Calculated properties

crystal  case  functional  remark  result
gaseous Si(SH)4  name: tetrakis(sulfanyl)silane  CCSD(T)//ωB97X-D3(BJ)  not checked against measurements  vertical ionisation energy (VIE) 9.81 eV; IE_ad 9.16 eV; adiabatic electron affinity (EA_a) 0.28 eV; vertical detachment energy (VDE) of the anion 1.95 eV
gaseous Zn(Me-amd)  name: (N,N'-dimethylacetamidinato)zinc  r2SCAN-D4//ωB97X-D3(BJ)  not checked against measurements  vertical ionisation energy (VIE) 6.88 eV; IE_ad 6.66 eV; VEA 0.56 eV; adiabatic electron affinity (rearranged anion) 1.27 eV; VDE of the rearranged anion 2.37 eV
gaseous B2H6  name: diborane  B2GP-PLYP-D3(BJ)//ωB97X-D3(BJ)  -  vertical ionisation energy (VIE) 12.03 eV; IE_ad 11.12 eV
gaseous Ga(OMe)  name: methoxogallium  CCSD(T)//ωB97X-D3(BJ)  not checked against measurements  vertical ionisation energy (VIE) 9.50 eV; IE_ad 9.13 eV